According to PBEsol on r2SCAN+rVV10 geometries, a slab model of the antipolar orthorhombic Pbca HfO₂ (001) surface (free-standing, 6 cation layers) (orientation given for a 10.0 × 5.2 × 5.0 Å bulk cell, uncapped, gadolinium doping in the outermost cation plane, 2 Gd in place of Hf with 1 oxygen vacancy per 52 Å² cell) (remark: not checked against measurements) has a dopant formation energy with bixbyite Gd₂O₃ as source and monoclinic HfO₂ as sink of -0.302 eV per Gd and a Δ(E_vac,near − E_vac,far) on doping (faces near to and far from the dopants) of -1.66 eV.
At the LDA on r2SCAN+rVV10 geometries level, a Pca2_1 Hf₀.₅Zr₀.₅O₂ (010) slab in vacuum (6 cation layers) (polar axis c, Hf and Zr in alternate planes, 2×1 cell, bare, doped with 2 Gd for Hf and 1 O vacancy per 53 Å² cell, dopants in the outermost cation layer) (remark: not checked against measurements) shows a dopant formation energy with bixbyite Gd₂O₃ as source and monoclinic HfO₂ as sink of -0.298 eV per Gd and a Δ(E_vac,near − E_vac,far) on doping (faces near to and far from the dopants) of -1.63 eV.